Simulation summary

Formula, Symmetry, Theory, Result
MnNaCs₂F₆, "I4/mmm, #139", r2SCAN+U, valence-band hole effective mass within the ab plane 17 m₀; mh* (∥ c) 7.2 m₀
NiK₂S₂, "Immm, #71", r2SCAN, average volume per atom 22.6 Å³ per atom
NiNb2O6, P321, r2SCAN+U shifted to the HSE06 gap, n(0) 2.34; electronic dielectric constant 5.48; refractive index at 589 nm 2.43; long-wavelength refractive-index anisotropy 0.135; optical birefringence at 589 nm 0.164; V-number 20
Rh₄RuV₃, "Amm2, #38", r2SCAN, V 3d orbital occupancy per atom 3.8; centroid of the occupied V 3d PDOS (EF = 0) -2.00 eV; Ru 4d orbital occupancy per atom 7.3; centroid of the occupied Ru 4d PDOS (EF = 0) -2.86 eV; Rh 4d orbital occupancy per atom 8.2; centroid of the occupied Rh 4d PDOS (EF = 0) -3.19 eV
ThFeF₆, "I4/mmm, #139", HSE06, computed band gap 3.84 eV
UHTeI, R3m, r2SCAN+rVV10, largest local spin moment inside an integration sphere 1.81 μ_B
InZnAg₆Sr₂, "C2/m, #12", r2SCAN, average volume per atom 24.6 Å³ per atom
Ga₄Cu₃IrLa₂, "P4̄m2, #115", r2SCAN, perceptual lightness L* 80; color coordinate a* 0.00; CIE b* 8; metric chroma C*ab 8
Ga₂MnSe₂S₂, "P1, #1", r2SCAN, "computed smallest direct band-gap energy Eg,dir 2.28 eV"
La2MgBi5, Cmmm, r2SCAN+rVV10, average volume per atom 30.1 Å³ per atom
ZnIr₂, "P3̄m1, #164", HSE06, computed band gap 0.00 eV
SrRb₃Cs₂Br₆, "C2/m, #12", r2SCAN+rVV10, average QTAIM charge of Cs 0.77 e; average QTAIM charge of Rb 0.78 e; average QTAIM charge of Sr 1.57 e; average QTAIM charge of Br -0.91 e
Sc7Mg2, P-31m, r2SCAN, "ε″ (interband, 3 eV) 9.2; ε″ (interband, 5 eV) 3.7"
Ga₁₂PdGd₄, "Im3̄m, #229", r2SCAN, Gd 5d PDOS at EF (states/eV/Gd atom) 0.23; Gd 4f PDOS at EF (states/eV/Gd atom) 0.037; Pd 4d PDOS at EF (states/eV/Pd atom) 0.082; Ga 4s PDOS at EF (states/eV/Ga atom) 0.044; Ga 4p PDOS at EF (states/eV/Ga atom) 0.13
InPd₁₂Zr₃, "P4/mmm, #123", r2SCAN, mean Zr Bader volume 12.4 Å³; mean Pd Bader volume 17.0 Å³; mean In Bader volume 14.9 Å³
C₅H₈F₄N₂O, "C2/c, #15", r2SCAN+rVV10, electron eff. mass (13° off the (100) normal) 1.4 m₀; electron mass 13° off the c-axis 9.7 m₀; electron effective mass along b 12 m₀
TlLiGe₂Cl₆, "C2/c, #15", r2SCAN+rVV10, mean Li Bader volume 4.2 Å³; mean Tl Bader volume 31.6 Å³; mean Ge Bader volume 21.2 Å³; mean Cl Bader volume 32.2 Å³
Pd6PtCu2, P42/mnm, r2SCAN, Pd 4d PDOS at EF (states/eV/Pd atom) 1.00; Pt 5d PDOS at EF (states/eV/Pt atom) 1.28; Cu 3d PDOS at EF (states/eV/Cu atom) 0.34
Ga₄Zn₃Mg₂, "Fmmm, #69", r2SCAN, Zn 3d orbital occupancy per atom 10; centroid of the occupied Zn 3d PDOS (EF = 0) -8.06 eV; Ga 4s orbital occupancy per atom 1.4; centroid of the occupied Ga 4s PDOS (EF = 0) -5.97 eV; Ga 4p orbital occupancy per atom 2.5; centroid of the occupied Ga 4p PDOS (EF = 0) -4.02 eV
Al₂NiBr₈, "C2/c, #15", r2SCAN+U+rVV10, distance between the nearest aluminum and bromine atoms 2.26 Å; distance between the nearest nickel and bromine atoms 2.56 Å
AlAg₁₅Mg₄, "P4/mmm, #123", r2SCAN, absorption cross section per unit volume of a small sphere in water from 400 to 700 nm 28 μm²/μm³; absorption cross section per unit volume of a small sphere in water from 700 to 1350 nm 0.56 μm²/μm³
PtTi, "Pnma, #62", r2SCAN, Ti 3d orbital occupancy per atom 2.8; centroid of the occupied Ti 3d PDOS (EF = 0) -2.38 eV; Pt 5d orbital occupancy per atom 8.9; centroid of the occupied Pt 5d PDOS (EF = 0) -4.27 eV
AuFr₂I₇, "I4/mmm, #139", r2SCAN+rVV10, convex hull distance ΔE_hull 18 meV per atom; calculated density 5.51 g/cm^3; energy of formation including the spin-orbit interaction -0.749 eV per atom
CoLa₂CaO₆, "P2₁/c, #14", r2SCAN+U shifted to the HSE06 gap, n(0) 2.25; electronic dielectric constant 5.05; refractive index at 589 nm 2.36; long-wavelength refractive-index anisotropy 0.033; optical birefringence at 589 nm 0.037; V-number 13